Calculated properties

Sc3Te in Cmcm by LAK → mean density of states in a window of roughly ±0.4 eV centred on EF 0.957 states/eV per atom
MnNiS4, As atom occupying a S lattice site (next to 1 Mn and 2 Ni) in a sheet, 1 in 24 by GGA-PBEsol (remark: doubtful: the moment doesn't fit the electron count, so bands are partly filled on this k-mesh) → mean density of states in a window of roughly ±0.4 eV centred on EF 0.382 states/eV per atom, spin polarisation of the electronic states near the Fermi level -15.39 %, total magnetization of the cell 15.83 μ_B, maximum site-projected spin moment 2.581 μ_B
Y5ScAl4 in P4/mmm, neutral Y-on-Al antisite (site 2 of 2), 40-atom cell, from the pure elements by vdW-DF2 (remark: doubtful: it includes the strain energy of another functional's geometry) → ΔEf 1.59 eV
RbLiZnO2 in C2/m by SevenNet-0 (machine-learned potential) → VRH shear modulus G 16.73 GPa, Young's modulus E in the Hill approximation 45.13 GPa, ν_VRH 0.349, polycrystalline longitudinal sound velocity 4.069 km s⁻¹, polycrystalline shear wave velocity 1.962 km s⁻¹, elastic-constant Debye temperature TD 269.3 K
monoclinic strontium orthosilicate, Ag atom occupying a Sr lattice site (8-fold site), 1 in 8 by HSE (remark: doubtful: it includes the strain energy of another functional's geometry) → energy of substitution 7.69 eV
MnB2TiO6 in R-3, neutral Ti-site vacancy, 40-atom cell by GGA-PBEsol → total magnetization of the cell 16 μ_B, maximum site-projected spin moment 3.565 μ_B
Ge4Si3 in Cm, Al atom occupying a Ge lattice site (site 6 of 8), 1 in 24 by HSE → computed largest gap near EF 0.860 eV, computed HOMO-LUMO energy gap ΔEHL 0.000 eV
SnGeSe3 in P21/c by PET-MAD-S 1.6 (machine-learned potential) (remark: doubtful: it includes the strain energy of another functional's geometry) → ΔEf -0.36 eV per atom
AuAgCuIn3 in C2/m by HSE → computed energy band gap 0.00 eV
NaMoO2 in P-1, neutral Na-site vacancy (site 1 of 2), 32-atom cell, from the pure elements by r2SCAN+D3(BJ) → ΔEf 1.34 eV
FeRh2Pt in P4/mmm, neutral Fe-site vacancy, 32-atom cell by HSE → mean density of states in a window of roughly ±0.4 eV centred on EF 0.515 states/eV per atom, spin polarisation of the electronic states near the Fermi level -4.62 %, total magnetization of the cell 31.75 μ_B, maximum site-projected spin moment 3.754 μ_B
Mo6GaSi in Pm-3, In atom occupying a Si lattice site, 1 in 4 by N12 (remark: doubtful: it includes the strain energy of another functional's geometry) → energy of substitution 2.40 eV